Formula  Space group  Functional  V/N [A^3/atom]
La4Si3O12  #220  r²SCAN  14